Calculations on O solute at the (101̄2)[12̄10] symmetrical tilt grain boundary in hcp Ru (one solute per 0.69 nm² of boundary area) with r2SCAN (remark: not checked against measurements) yield an E_seg^FS (interstitial site in bulk Ru → most stable site on either fracture surface, negative = bound) of -4.50 eV.
Calculations on an O atom (bonded to 2 In, 1 Ga and 1 Zn; 2.81 Å from the defect) at an O vacancy holding two H (charge +2; as one H on metal and a hydroxyl; the missing O was bonded to 2 In and 1 Zn; nearest metals In at 2.0 Å, In at 2.3 Å, Zn at 2.7 Å, Ga at 3.4 Å and Ga at 3.6 Å) in amorphous-phase InGaZnO₄ with HSE06 on r2SCAN geometries (remark: such values missed their lab check; a learned potential made the glass; the structure isn't a minimum in HSE06) yield a ¹⁷O NMR quadrupolar coupling parameter C_Q of 3.35 MHz.
Calculations on the reaction GaCl3(g) → GaCl2* + Cl* (dissociative adsorption) at the two atoms of one dimer (bare Si and bare Si) on Cl/Si(001)-(2×1), Cl-covered everywhere but the reaction site (A = 2.36 nm² per surface cell) with r2SCAN+rVV10 yield a change in zero-point energy on adsorption, before reaction of 0.03 eV and a change in zero-point energy from the separated reactants to the product of 0.04 eV.
With r2SCAN+rVV10, we obtain for Co(CO)3(NO) adsorbed on bare W(110) (coverage 0.88 per nm², intact) a shortest bond from adsorbate C to surface W of 2.17 Å, a shortest bond from adsorbate Co to surface W of 2.56 Å, a shortest bond from adsorbate N to surface W of 2.02 Å, a shortest bond from adsorbate O to surface W of 2.07 Å, a maximum change in N–O bond length upon adsorption of 0.332 Å and a maximum change in Co–N bond length upon adsorption of 0.242 Å.
With transition-state theory on ωB97M-V//r2SCAN+rVV10, we obtain for the reaction O-H* + Mo(C6H6)2 → O-Mo(C6H6)(C6H6·H)* at a full inhibitor layer of (dimethylamino)trimethylsilane (bound by SiMe3(NMe2) + H* → SiC3H9* + C2H7N; 2.8 per nm²) on amorphous SiO₂ with 4.1 OH/nm² (1.45 nm² periodic slab, gas held at 10 Pa) (remark: not checked against measurements; a spectator ligand has slipped on or left its metal; one patch of a glass that a learned potential made; the slab has a lower form; with estimated vibrations) an Arrhenius E_a of the reaction from the adsorbed state at 250 °C of 3.53 eV, a lg(k/s⁻¹) for the reaction starting from the adsorbed state, 250 °C of -22.0 and a log10 k_r (reverse reaction, k_r in s⁻¹) at 250 °C of 3.1.
With HSE06-D3(BJ)//r2SCAN+rVV10, we obtain for the reaction Ga* + 3 F* + PMe3(g) → Ga vacancy + GaF3(PMe3)(g) at a top Ga atom (originally bonded to 5 F) on five-coordinate site of GaF₃(011̄2) (surface area of 2.01 nm² per cell) (remark: not checked against measurements) an overall reaction energy, normalized per atom removed of 2.44 eV.
With LC-ωPBE-D3(BJ)/SMD//B3LYP-D4, we obtain for aqueous Mo-O scission with HBr as the etching species (MoO₂(OH)-OMoO₂OH cluster for MoO₃) (3 extra explicit H2O, [preassociated etchant] = 1 M, via initial coordination of the entering group to the metal) (remark: this method missed its lab check; the vibrations don't confirm a saddle; includes the metal's uptake of water; the metal may hold too few waters; forms with a further bridge, which can be much lower, were left out) a ΔG of TS2 vs. separated reactants (Mo–O cleavage, 25 °C) of 50.1 kJ/mol.
Calculations on interstitial O in amorphous Ga2O3 (at a site where it rests at charge 0 as a peroxide ion, with O bonded to Ga at 1.93 Å, Ga at 1.95 Å, and O bonded to Ga at 1.93 Å) with r2SCAN (remark: a learned potential made the glass; not checked against measurements, and a related check on crystals missed; a single hole may be bound too weakly; one site in one model) yield an effective correlation energy U_eff of -0.08 eV.